{"compound": "Cr1 Ga2 O8 Re1", "space_group": "Cmmm", "method": "DFT-r2SCAN", "formation energy [eV/atom]": -1.94}
{"compound": "B1 Be4 Nb1", "space_group": "P-6m2", "system": "non-spin-polarized", "method": "DFT-r2SCAN", "formation energy [eV/atom]": -0.20}
{"compound": "Br1 F3 Pb2", "space_group": "P31m", "method": "DFT-PBE", "formation energy [eV/atom]": -1.99}
{"compound": "Pb2SnF6", "space_group": "Cmcm", "method": "DFT-PBE", "magnetic moment [μB/atom]": 0.00}
{"compound": "SiB2O5", "space_group": "P21", "method": "DFT-PBE", "density [g/cm³]": 2.69, "energy above competing phases [meV/atom]": 85, "cohesive energy [eV/atom]": 6.52}
{"compound": "Ag2 S1 Se2 Te1", "space_group": "P21/c", "method": "HSEsol", "formation energy [eV/atom]": -0.06}
{"compound": "In1 Ir1 Li1 Ta1", "space_group": "F-43m", "method": "DFT-PBE", "volume [Å³/atom]": 16.1}
{"compound": "Pb2BiO4Cl", "space_group": "P4mm", "method": "HSE06+D3", "calculated band gap [eV]": 1.28}
{"compound": "FeBr3", "space_group": "R-3", "method": "r2SCAN+rVV10", "lead of parallel spins with both orders on one structure [meV per magnetic atom]": -16.1, "change of the lead of parallel spins for each 1% more volume [meV per magnetic atom]": 0.81, "size of the moments with parallel spins over that in the opposed order": 1.00, "excess volume of parallel spins over the opposed order [%]": 0.66, "share of the antiparallel order's lead that 1% more volume takes away [%]": 5.0, "lead of the antiparallel order, with both orders on one structure [meV per magnetic atom]": 16}
{"compound": "Al2 Ni1 O7 Sr2", "space_group": "P-421m", "method": "DFT-r2SCAN", "largest atomic moment [μB]": 2.04, "magnetisation [T]": 0.00, "lead of parallel spins over the best other order [meV per magnetic atom]": -21.7}
{"compound": "Ag1 Au1 La1", "space_group": "I4mm", "method": "DFT-r2SCAN", "shear modulus [GPa]": 9, "Young's modulus [GPa]": 26}
{"compound": "Cs3 Cu4 O8", "space_group": "P-1", "method": "DFT-r2SCAN", "largest atomic moment [μB]": 0.09, "magnetisation [T]": 0.04, "size of the spin polarisation at Fermi level [%]": 100, "lead of parallel spins over the best other order [meV per magnetic atom]": 13}